Compound & Symmetry & Case & Method & Remark & ΔH$_{f}$ [eV per atom] \\
\hline
GeMg$_{2}$O$_{6}$Sn & C2/m, No. 12 & - & MACE-MPA-0 (machine-learned potential) & - & -2.11 \\
Ge$_{4}$Ru$_{3}$ & R-3m, No. 166 & - & r²SCAN & - & -0.03 \\
HfInSc$_{2}$ & P4/mmm, No. 123 & - & RPA@r2SCAN & - & -0.24 \\
Se$_{2}$Te$_{4}$V$_{3}$ & P3m1, No. 156 & ferromagnetic order & HSE06+D3(BJ) & doubtful: it includes the strain energy of another functional's geometry & -0.51 \\
ordered Zr$_{0.5}$Ti$_{0.5}$Se$_{2}$ & P2/m, No. 10 & - & HSE06 & doubtful: it includes the strain energy of another functional's geometry & -1.40 \\
AlCuRu & Imma, No. 74 & - & r²SCAN & - & -0.17 \\
Al$_{2}$NP & Amm2, No. 38 & - & r2SCAN+rVV10 & - & -0.59 \\
InTiTe2 & P4/mmm & - & SevenNet-0 (machine-learned potential) & - & -0.28 \\
BCZr$_{2}$ & Cmcm, No. 63 & - & MS1 & - & -0.82 \\
F$_{6}$PbSr & R-3, No. 148 & - & WC & doubtful: it includes the strain energy of another functional's geometry & -2.70 \\
Sn3S2Te4 & P3m1 & - & r2SCAN+rVV10 & - & -0.21 \\
V3Mn4Ga & Pmmm & - & MACE-MPA-0 (machine-learned potential) & - & -0.29 \\
AlCTi$_{3}$ & Pm-3m, No. 221 & - & LDA & - & -0.64 \\
CaZnPH & R-3m & - & HSE06 & doubtful: it includes the strain energy of another functional's geometry & -0.76 \\
Fe$_{4}$Ni$_{3}$ & I4/mmm, No. 139 & - & PBEsol & - & 0.05 \\
IrRu$_{7}$ & Fm-3m, No. 225 & - & r²SCAN & - & 0.07 \\
CrRh$_{4}$ & I4/m, No. 87 & - & r²SCAN & - & -0.09 \\
Ti3Ir2NiZn2Si & Amm2 & - & SevenNet-l3i5 (machine-learned potential) & - & -0.71 \\
BiKSTe & R3m, No. 160 & - & HSE06 & - & -0.73 \\
CaAl2Se2S2 & P-4 & - & PET-OMat-S (machine-learned potential) & - & -1.27 \\
AgAu$_{2}$Pd & Fm-3m, No. 225 & - & PET-OMat-S (machine-learned potential) & - & -0.09 \\
Cr2Pd2AgAu3 & Fmmm & - & r2SCAN+rVV10 & - & -0.11 \\
Al$_{2}$O$_{6}$SnZn & R3, No. 146 & ordered R3 structure with 77% unlike-atom pairs & LDA & doubtful: it includes the strain energy of another functional's geometry & -2.59 \\
KNp$_{2}$S$_{6}$ & Immm, No. 71 & - & r²SCAN & - & -1.58 \\